Ge(100)-(2×1), with one SH and one H on each dimer, and every SH on the same side of the row, band of the bend of SH bonded to Ge (the higher in wavenumber of 2 such; one mode per cell) at the reacting site before the step S-H* + HfCl4 → S-HfCl3* + HCl, 1.3 nm² cell
functional: PBEsol
remark: not checked against measurements
integrated IR absorption intensity per cell, polarised along the surface normal: 0.1 km/mol

amorphous In-Ga-Zn-O (In:Ga:Zn = 3:2:1), Ga atom (bonded to 4 O; 3.54 Å from the defect) at interstitial H (charge -1; as H on metal; nearest metals In at 1.8 Å, Zn at 2.1 Å, Ga at 2.7 Å, Zn at 3.1 Å and Ga at 3.5 Å)
functional: r²SCAN
remark: not checked against measurements; a learned potential made the glass; usually not the lowest form at this charge; without the cell's charged background, about 0.2 eV higher per unit of positive charge; with the core hole its sign may differ
initial-state Ga 1s core-level shift (CLS) from the mean Ga binding energy in the defect-free film: -0.19 eV
initial-state ΔBE(Ga 1s) vs. the same atom without the defect: -0.34 eV

4H-CSi, pair made of interstitial O and antisite Si on the C sublattice (O_i–Si_C), on the quasi-cubic site of C, net spin 0 μB at charge +2 and 1 μB at charge +1, in a metastable form at charge +2
functional: HSE06
remark: one charge is never the lowest (negative U); the carrier changes its orbital on the way; such barriers missed their lab check, and real ones can be far lower
Marcus-theory energy barrier to electron capture, initial charge +2: 0.05 eV
ΔEb for hole capture, q = +1 (classical, from potential energy curves along the configuration coordinate): 0.01 eV
ΔEb for h⁺ capture (Marcus), initial charge state +1: 0.02 eV

bare GaAs(110), Si atom (in Cl5Si2; bonded to 3 Cl and Si) of reacted Si2Cl6 (split into Cl5Si2 (on As) and Cl (on Ga)), coverage 0.74 per nm²
functional: HSE06 ΔSCF on r2SCAN+rVV10 geometries
remark: not checked against measurements; other products may be lower
BE(Si 2p3/2) − BE(Si 2p3/2, Si bonded to 3 Cl and Si in Si2Cl6 gas): -1.32 eV

a Si dangling bond (backed by two Si and one O) near the interface of Al2O3 on Si(001), 0.6 Å into the Si from interface 2, the lower (001) face of Si against Al2O3, total charge 0, reaction: Si• + HCl → Si-Cl + H
functional: r2SCAN+rVV10
remark: one path at one site in one model; the released atom ends up bonded, not free; an end point may not be fully relaxed; the path dips below its start; not checked against measurements
energy of the initial state with respect to the neutral dangling bond plus free HCl: 0.34 eV

the aqueous cleavage of the Si-N bond of Si(NH2)2F-NHSiH3 (a cluster model of silicon nitride) by OH⁻, 6 further explicit waters, etchant at 1 mol/L, an alternative to the lowest path found, associative path
functional: ωB97M-V/SMD//B3LYP-D4
remark: this method missed its lab check; ωB97M-V's Si-N barriers are far below those from measured etch rates
overall free-energy barrier ΔG‡ (25 °C, largest climb from the reactants or any earlier minimum): 45.3 kJ mol⁻¹

the reaction SiH2Cl2* → SiH2Cl* + Cl* on Ni-terminated δ-Ni2Si(100) (axes b < a < c) precovered with 5.7 CO per nm², 1.05 nm² cell
functional: optB88-vdW//rev-vdW-DF2
remark: the same calculation in rev-vdW-DF2 missed its lab check on clean surfaces' barriers; the layer rearranges into a higher form than its reference, and a lower one may exist; the barrier may be too high, as the path starts above the reactants' lowest state; the saddle has no imaginary mode on a rigid slab; the barrier may be too low, as DFT didn't follow the whole path
transition-state energy relative to the separately adsorbed products: 0.97 eV

Si substituting for Ru at the Σ3 (112)[1-10] symmetric tilt grain boundary in CsCl-type RuAl, 1.15 solute atoms per nm²
functional: r²SCAN
remark: not checked against measurements
E_seg at the most stable site vs. the same site type in bulk RuAl (negative if bound): -0.74 eV

monoclinic HfO2 [P2_1/c, #14], pair made of a S atom occupying an O lattice site and a Ca atom occupying a Hf lattice site (SO–CaHf), charge +1, spin 1/2, on the O site with 3 Hf at a mean 2.08 Å, about C1 symmetry, nucleus: O with 1 S at 1.64 Å, 2 Hf at 2.19 to 2.26 Å and 1 Ca at 2.38 Å, 1.64 Å from the atom with the most spin
functional: DD-PBE0 on HSE06 geometries
remark: this charge is never the stable one
a_iso(¹⁷O): -20.1 MHz
anisotropic part b of the ¹⁷O hyperfine interaction (A∥ = a_iso + 2b): -26.0 MHz
¹⁷O quadrupole coupling constant: -8.23 MHz
site spin magnetisation (Voronoi-cell integration): 0.142 electrons

wurtzite AlN [P63mc], Ir on Al's site, charge -2, spin 1, about C3v symmetry, nucleus: Al with 4 N at 1.87 to 1.90 Å, 5.16 Å from the atom with the most spin, mean of 6 alike
functional: r2SCAN on HSE06 geometries
remark: the isotropic part lacks core polarization
isotropic component of the aluminum-27 hyperfine interaction: 1.80 MHz
axial part b of the aluminum-27 hyperfine interaction (A∥ = A_iso + 2b): 0.26 MHz

amorphous SnO2, one H2O molecule, at one cell's lowest site, centred 1.91 Å from the nearest atom of the undisturbed glass, closest contact H to O 1.34 Å
functional: r2SCAN on r2SCAN+rVV10 geometries
remark: not checked against measurements; a learned potential made the glass; for the intact gas, which may also react with the glass
energy of solution from the gas phase (negative if energetically favourable): -0.58 eV

bare GaN(10-10), band of the skeletal bend at N bonded to two C and two Ga (mixed with the skeletal bend at Ga bonded to four N; rock of CH3 bonded to N; the higher in wavenumber of 2 such; one mode per cell) at the reacting site after the step Hf(NMe2)4 → Hf(NMe2)3* + NMe2*, 1.0 nm² cell
functional: r2SCAN+rVV10
remark: not checked against measurements; the product may have lower forms
integrated IR absorption intensity per cell, polarised along the surface normal: 0.5 km/mol

surface reaction HCOOH_ads → HCOO_ads + H_ads on Rh(211) with 5.6 × 10¹⁴ cm⁻² of preadsorbed Cl, 1.07 nm² cell
functional: r2SCAN+rVV10//rev-vdW-DF2
remark: the same calculation in rev-vdW-DF2 missed its lab check on clean surfaces' barriers; the slab's lower magnetic state isn't used
activation energy from the adsorbed reactant: 0.53 eV
transition-state energy relative to the separately adsorbed products: 0.87 eV
ΔETS relative to the clean surface (gas-phase reference for both): 0.65 eV

transition state of the gas-phase abstraction Ti(CH3)2Cp2 + NH2 → Ti(CH2)(CH3)Cp2 + NH3, doublet path
functional: ωB97X-D3(BJ)
C-H distance (breaking bond): 1.27 Å
breaking-bond C-H MBO: 0.56
d(N–H) of the forming bond: 1.34 Å
Mayer bond order of the developing nitrogen–hydrogen bond: 0.47

A-La2O3, pair made of a N atom occupying an O lattice site and a Ge atom occupying a La lattice site (NO–GeLa), charge +3, spin 1/2, on the O site with 4 La at a mean 2.39 Å, about C1 symmetry, nucleus: N with 1 O at 1.35 Å, 1 Ge at 1.91 Å and 2 La at 2.71 to 2.86 Å, part of the defect and with the most spin
functional: HSE06
remark: the sign means little, as η is near 1
e²Qq/h (¹⁴N): 4.01 MHz
EFG asymmetry parameter η: 0.98

MoOCl4 adsorbed on Si-terminated tetragonal MoSi2(112) precovered with 3.2 N(CH3)2 per nm², 1.24 nm² cell
functional: RPBE//rev-vdW-DF2
remark: the same calculation in rev-vdW-DF2 missed its lab check on clean surfaces; the surface itself rearranges; it may split as it lands
ΔE_ads relative to the clean surface (positive = weaker adsorption): 1.27 eV

reactant complex of the gas-phase ligand exchange Cu(acac)2 + Al(C2H5)3 → Cu(C2H5)(acac) + Al(C2H5)2(acac), doublet; acac: acetylacetonate
functional: PW6B95-D3(BJ)//ωB97X-D3(BJ)
remark: not checked against measurements
H_rel (298 K, separated reactants as zero): -99.9 kJ mol⁻¹

amorphous In-Ga-Zn-O (In:Ga:Zn = 1:1:2), O atom (bonded to 1 In, 1 Ga and 2 Zn; 3.07 Å from the defect) at an O vacancy holding two H (charge +2; as one H on metal and a hydroxyl; the missing O was bonded to 2 In and 2 Zn; nearest metals Zn at 1.9 Å, In at 2.2 Å, In at 2.5 Å, Zn at 2.6 Å and Ga at 3.3 Å)
functional: LAK on r2SCAN geometries
remark: such values missed their lab check; a learned potential made the glass
NQCC C_Q for ¹⁷O: -1.88 MHz

H2O adsorbate on Ru(0001) with a preadsorbed Me-amd density of 3.1 nm⁻², 1.59 nm² cell, Me-amd: N,N'-dimethylacetamidinate
functional: optB88-vdW//rev-vdW-DF2
remark: the same calculation in rev-vdW-DF2 missed its lab check on clean surfaces; the clean surface's cell may differ in width
ΔE_ads relative to the clean surface (positive = weaker adsorption): 0.11 eV

am-Ga2O3, Ga atom (bonded to 4 O; 2.64 Å from the defect) at interstitial H (charge -1; as a hydroxyl; nearest metals Ga at 2.4 Å, Ga at 2.6 Å, Ga at 2.6 Å, Ga at 2.7 Å and Ga at 2.8 Å)
functional: r²SCAN
remark: such values missed their lab check; a learned potential made the glass; metals trap two of the electrons; includes a lasting rearrangement of the glass
⁷¹Ga quadrupole coupling constant (C_Q): -7.9 MHz
EFG asymmetry parameter η: 0.62

reaction [Sn(NH2OH)(H2O)4]²⁺ + NH2OH ⇌ [Sn(NH2OH)2(H2O)2]²⁺ + 2 H2O in aqueous solution, ligand, in any protonation state: hydroxylamine
functional: PBE0-D3(BJ)/SMD//B3LYP-D4 with no outer waters
remark: the same calculation in ωB97M-V/SMD missed its lab check; the method's mean absolute error on like measurements is 10.0 log units
log K for binding at 25 °C: 4.9

cluster of 3 W atoms on Mo(110) precovered with 0.5 ML of O at threefold sites in a (2×1) pattern, lowest form found, including any reaction with the surface
functional: PBEsol
remark: the same calculation in r2SCAN+rVV10 missed its lab check; it reacts with the surface, and a lower structure may well be missing
energy gain per atom on clustering of isolated adatoms (positive if clustering is favourable): 1.23 eV
energy per atom relative to the bulk metal: 1.24 eV
Eb/n relative to isolated gas-phase atoms (positive = bound): 7.90 eV

SiH2Cl2 adsorbed on the clean Nb(110) surface, coverage 0.81 per nm², intact
functional: r2SCAN+rVV10
remark: this method missed its lab check; at best metastable, as a reacted form is lower in r2SCAN+rVV10
adsorbate binding energy Eb (more negative = stronger binding): -2.38 eV

amorphous In-Ga-Zn-O (In:Ga:Zn = 2:1:3), O atom (bonded to 1 In and 3 Zn; 2.51 Å from the defect) at an O vacancy (charge 0; the missing O was bonded to 1 Ga and 2 Zn; nearest metals Ga at 1.4 Å, Zn at 1.5 Å, Zn at 2.1 Å, Zn at 3.1 Å and In at 3.5 Å)
functional: r²SCAN
remark: not checked against measurements; a learned potential made the glass; with the core hole its sign may differ
initial-state O 1s core-level shift (CLS) from the mean O binding energy in the defect-free film: 0.24 eV
initial-state ΔBE(O 1s) vs. the same atom without the defect: 0.31 eV